First-principles data

Crystal	Case	Method	Remark	Result
O at the Σ11(332)[11̄0] STGB in bcc Mo	interstitial solute, areal density 4.3 nm⁻²	LAK + Landauer transport	the same calculation in r2SCAN missed its lab check on pure metals' clean boundaries; may not be converged	change in specific resistance relative to the clean grain boundary 0.457 fΩ m²; area-specific resistance 1.41 fΩ m²; ⟨R⟩, average electron reflection probability 62.0 %; ballistic Landauer conductance per unit area 0.4388 ×10¹⁵ S/m²
short-circuited metal-insulator-metal stack (metal: Pt(111), insulator: wurtzite Al₀.₆₇Sc₀.₃₃N(0001))	8 cation planes thick, ordered alloy with zigzag chains of the rarer cation, fcc Pt strained to fit the film, abrupt single-domain model, with 2/3 N added for each outermost cation at its top interface, polarized away from the top interface	r2SCAN+rVV10	not checked against measurements; an electrode reconstructed	electric field across the film thickness (negative when opposing the polarisation) -1.1 MV/cm